Relaxed structures from a DFT study of these cases:
- Rh (Fm-3m)
- pseudomorphic Rh on bare cubic TaN(100)

They can include metastable forms and reference structures, such as a clean host or a free molecule. Learned potentials proposed many of the starting structures, and made any amorphous part.

Whole layers (N3RhTa3, net moment 0.5 μB), relaxed in r2SCAN+rVV10 with the first 2 atoms held:
7
Lattice="3.1022 0 0 0 3.1022 0 0 0 26.5" pbc="T T F"
Ta 0 0 2
N 1.551 1.551 2
Ta 1.95 1.95 4.17
N 0.403 0.403 4.624
N 1.948 1.948 6.425
Ta 0.393 0.393 6.81
Rh 1.943 1.943 8.499

Whole layers (N3RhTa3), relaxed in r2SCAN+rVV10 with the first 2 atoms held:
7
Lattice="3.1022 0 0 0 3.1022 0 0 0 26.5" pbc="T T F"
Ta 0 0 2
N 1.551 1.551 2
Ta 1.547 1.547 4.129
N 3.097 3.097 4.213
N 1.546 1.546 6.33
Ta 3.098 3.098 6.818
Rh 3.097 3.097 9.008

Whole layers (N3RhTa3), relaxed in r2SCAN+rVV10 with the first 2 atoms held:
7
Lattice="3.1022 0 0 0 3.1022 0 0 0 26.5" pbc="T T F"
Ta 0 0 2
N 1.551 1.551 2
N 3.101 0.002 4.205
Ta 1.55 1.553 4.151
N 1.549 1.553 6.277
Ta 3.1 0.002 6.942
Rh 3.098 1.551 8.846

Whole layers (N3RhTa3), relaxed in PBEsol with the first 2 atoms held:
7
Lattice="3.1022 0 0 0 3.1022 0 0 0 26.5" pbc="T T F"
Ta 0 0 2
N 1.551 1.551 2
Ta 1.551 1.551 4.097
N 0 0 4.348
N 1.551 1.551 6.305
Ta 0 0 6.659
Rh 1.551 1.551 8.329

Whole layers (N3RhTa3), relaxed in PBEsol with the first 2 atoms held:
7
Lattice="3.1022 0 0 0 3.1022 0 0 0 26.5" pbc="T T F"
Ta 0 0 2
N 1.551 1.551 2
Ta 1.863 1.863 4.123
N 0.317 0.317 4.501
N 1.872 1.872 6.348
Ta 0.316 0.316 6.707
Rh 1.864 1.864 8.375

Whole layers (N3RhTa3), relaxed in rev-vdW-DF2 with the first 2 atoms held:
7
Lattice="3.1022 0 0 0 3.1022 0 0 0 26.5" pbc="T T F"
Ta 0 0 2
N 1.551 1.551 2
Ta 1.551 1.551 4.132
N 0 0 4.447
N 1.551 1.551 6.372
Ta 0 0 6.762
Rh 1.551 1.551 8.447

Whole layers (N3RhTa3), relaxed in rev-vdW-DF2 with the first 2 atoms held:
7
Lattice="3.1022 0 0 0 3.1022 0 0 0 26.5" pbc="T T F"
Ta 0 0 2
N 1.551 1.551 2
Ta 1.892 1.892 4.212
N 0.343 0.343 4.705
N 1.896 1.896 6.501
Ta 0.342 0.342 6.878
Rh 1.887 1.887 8.569

Whole layers (N3RhTa3), relaxed in RPBE with the first 2 atoms held:
7
Lattice="3.1022 0 0 0 3.1022 0 0 0 26.5" pbc="T T F"
Ta 0 0 2
N 1.551 1.551 2
Ta 1.551 1.551 4.277
N 0 0 4.886
N 1.551 1.551 6.694
Ta 0 0 7.064
Rh 1.551 1.551 8.79

Whole layers (N3RhTa3), relaxed in RPBE with the first 2 atoms held:
7
Lattice="3.1022 0 0 0 3.1022 0 0 0 26.5" pbc="T T F"
Ta 0 0 2
N 1.551 1.551 2
Ta 1.874 1.874 4.264
N 0.319 0.319 4.822
N 1.873 1.873 6.636
Ta 0.319 0.319 7.01
Rh 1.865 1.865 8.732

Whole layers (N3Rh2Ta3, net moment 2.2 μB), relaxed in r2SCAN+rVV10 with the first 2 atoms held:
8
Lattice="3.1022 0 0 0 3.1022 0 0 0 26.5" pbc="T T F"
Ta 0 0 2
N 1.551 1.551 2
Ta 1.961 1.961 4.202
N 0.411 0.411 4.712
N 1.951 1.951 6.497
Ta 0.396 0.396 6.849
Rh 1.948 1.948 8.619
Rh 0.396 0.396 10.198

Whole layers (N3Rh2Ta3, net moment 2.2 μB), relaxed in r2SCAN+rVV10 with the first 2 atoms held:
8
Lattice="3.1022 0 0 0 3.1022 0 0 0 26.5" pbc="T T F"
Ta 0 0 2
N 1.551 1.551 2
Ta 1.551 1.551 4.11
N 0 0 4.428
N 1.551 1.551 6.348
Ta 0 0 6.704
Rh 1.551 1.551 8.456
Rh 0 0 10.045

Whole layers (N3Rh2Ta3, net moment 1.7 μB), relaxed in PBEsol with the first 2 atoms held:
8
Lattice="3.1022 0 0 0 3.1022 0 0 0 26.5" pbc="T T F"
Ta 0 0 2
N 1.551 1.551 2
Ta 1.916 1.916 4.168
N 0.365 0.365 4.63
N 1.9 1.9 6.45
Ta 0.345 0.345 6.763
Rh 1.892 1.892 8.511
Rh 0.345 0.345 9.995

Whole layers (N3Rh2Ta3, net moment 1.8 μB), relaxed in rev-vdW-DF2 with the first 2 atoms held:
8
Lattice="3.1022 0 0 0 3.1022 0 0 0 26.5" pbc="T T F"
Ta 0 0 2
N 1.551 1.551 2
Ta 1.551 1.551 4.245
N 0 0 4.843
N 1.551 1.551 6.642
Ta 0 0 6.968
Rh 1.551 1.551 8.748
Rh 0 0 10.303

Whole layers (N3Rh2Ta3, net moment 1.7 μB), relaxed in rev-vdW-DF2 with the first 2 atoms held:
8
Lattice="3.1022 0 0 0 3.1022 0 0 0 26.5" pbc="T T F"
Ta 0 0 2
N 1.551 1.551 2
Ta 1.917 1.917 4.226
N 0.364 0.364 4.756
N 1.905 1.905 6.565
Ta 0.35 0.35 6.892
Rh 1.895 1.895 8.666
Rh 0.349 0.349 10.224

Whole layers (N3Rh2Ta3, net moment 1.9 μB), relaxed in RPBE with the first 2 atoms held:
8
Lattice="3.1022 0 0 0 3.1022 0 0 0 26.5" pbc="T T F"
Ta 0 0 2
N 1.551 1.551 2
Ta 1.551 1.551 4.276
N 0 0 4.927
N 1.551 1.551 6.763
Ta 0 0 7.078
Rh 1.551 1.551 8.902
Rh 0 0 10.538

Whole layers (N3Rh2Ta3, net moment 1.9 μB), relaxed in RPBE with the first 2 atoms held:
8
Lattice="3.1022 0 0 0 3.1022 0 0 0 26.5" pbc="T T F"
Ta 0 0 2
N 1.551 1.551 2
Ta 1.877 1.877 4.271
N 0.318 0.318 4.867
N 1.865 1.865 6.696
Ta 0.311 0.311 7.023
Rh 1.858 1.858 8.838
Rh 0.309 0.309 10.478

Whole layers (N3Rh3Ta3, net moment 1.4 μB), relaxed in r2SCAN+rVV10 with the first 2 atoms held:
9
Lattice="3.1022 0 0 0 3.1022 0 0 0 26.5" pbc="T T F"
Ta 0 0 2
N 1.551 1.551 2
Ta 1.956 1.956 4.197
N 0.405 0.405 4.707
N 1.945 1.945 6.498
Ta 0.393 0.393 6.849
Rh 1.95 1.95 8.572
Rh 0.395 0.395 10.185
Rh 1.946 1.946 11.378

Whole layers (N3Rh3Ta3), relaxed in r2SCAN+rVV10 with the first 2 atoms held:
9
Lattice="3.1022 0 0 0 3.1022 0 0 0 26.5" pbc="T T F"
Ta 0 0 2
N 1.551 1.551 2
Ta 1.955 1.147 4.194
N 0.402 2.699 4.711
N 1.941 1.16 6.514
Ta 0.389 2.712 6.849
Rh 1.945 1.152 8.578
Rh 0.392 2.706 10.079
Rh 1.942 1.155 11.269

Whole layers (N3Rh3Ta3), relaxed in PBEsol with the first 2 atoms held:
9
Lattice="3.1022 0 0 0 3.1022 0 0 0 26.5" pbc="T T F"
Ta 0 0 2
N 1.551 1.551 2
Ta 1.551 1.551 4.091
N 0 0 4.314
N 1.551 1.551 6.306
Ta 0 0 6.597
Rh 1.551 1.551 8.327
Rh 0 0 9.808
Rh 1.551 1.551 11.003

Whole layers (N3Rh3Ta3), relaxed in PBEsol with the first 2 atoms held:
9
Lattice="3.1022 0 0 0 3.1022 0 0 0 26.5" pbc="T T F"
Ta 0 0 2
N 1.551 1.551 2
Ta 1.911 1.911 4.171
N 0.36 0.36 4.659
N 1.893 1.893 6.471
Ta 0.341 0.341 6.791
Rh 1.896 1.896 8.521
Rh 0.342 0.342 10.002
Rh 1.893 1.893 11.195

Whole layers (N3Rh3Ta3), relaxed in rev-vdW-DF2 with the first 2 atoms held:
9
Lattice="3.1022 0 0 0 3.1022 0 0 0 26.5" pbc="T T F"
Ta 0 0 2
N 1.551 1.551 2
Ta 1.551 1.551 4.243
N 0 0 4.847
N 1.551 1.551 6.647
Ta 0 0 6.976
Rh 1.551 1.551 8.727
Rh 0 0 10.275
Rh 1.551 1.551 11.499

Whole layers (N3Rh3Ta3), relaxed in rev-vdW-DF2 with the first 2 atoms held:
9
Lattice="3.1022 0 0 0 3.1022 0 0 0 26.5" pbc="T T F"
Ta 0 0 2
N 1.551 1.551 2
Ta 1.91 1.91 4.224
N 0.355 0.355 4.767
N 1.897 1.897 6.574
Ta 0.345 0.345 6.906
Rh 1.897 1.897 8.652
Rh 0.346 0.346 10.198
Rh 1.897 1.897 11.421

Whole layers (N3Rh3Ta3, net moment 1.2 μB), relaxed in RPBE with the first 2 atoms held:
9
Lattice="3.1022 0 0 0 3.1022 0 0 0 26.5" pbc="T T F"
Ta 0 0 2
N 1.551 1.551 2
Ta 1.551 1.551 4.279
N 0 0 4.922
N 1.551 1.551 6.742
Ta 0 0 7.078
Rh 1.551 1.551 8.862
Rh 0 0 10.602
Rh 1.551 1.551 11.898

Whole layers (N3Rh3Ta3, net moment 1.3 μB), relaxed in RPBE with the first 2 atoms held:
9
Lattice="3.1022 0 0 0 3.1022 0 0 0 26.5" pbc="T T F"
Ta 0 0 2
N 1.551 1.551 2
Ta 1.873 1.873 4.272
N 0.314 0.314 4.866
N 1.862 1.862 6.683
Ta 0.31 0.31 7.028
Rh 1.86 1.86 8.805
Rh 0.308 0.308 10.549
Rh 1.859 1.859 11.844
